Computed values

orthorhombic AlSb2 [Cmc21, #36] / hybrid DFT (HSE06) / theoretical min. direct gap: 1.34 eV / theoretical band gap including spin-orbit coupling: 0.87 eV
rhombohedral Sr4CrO6 [R-3c, #167] / DFT (r2SCAN) / theoretical min. direct gap: 0.46 eV
triclinic MgNbO3 [P-1, #2] / hybrid DFT (HSE06) / theoretical min. direct gap: 1.88 eV / theoretical band gap including spin-orbit coupling: 1.70 eV
tetragonal Li2CdSiTe4 [I-4, #82] / HSE06+D3 / theoretical min. direct gap: 2.63 eV / theoretical band gap including spin-orbit coupling: 2.17 eV / calculated density: 4.80 g cm⁻³ / energy relative to competing phases: 22 meV per atom
triclinic CaPtSiO5 [P-1, #2] / hybrid DFT (HSE06) / theoretical min. direct gap: 2.56 eV
rhombohedral RbAc4Sb3S2 [R3m, #160] / hybrid DFT (HSE06) / theoretical min. direct gap: 1.04 eV / theoretical band gap including spin-orbit coupling: 0.35 eV
tetragonal Sr2AlPN4 [I-4, #82] / hybrid DFT (HSE06) / theoretical min. direct gap: 4.78 eV / theoretical band gap including spin-orbit coupling: 4.61 eV / calculated density: 4.52 g cm⁻³ / energy relative to competing phases: 77 meV per atom
tetragonal Zn2GeSe4 [I-4, #82] / hybrid DFT (HSE06) / theoretical min. direct gap: 2.05 eV / theoretical band gap including spin-orbit coupling: 1.91 eV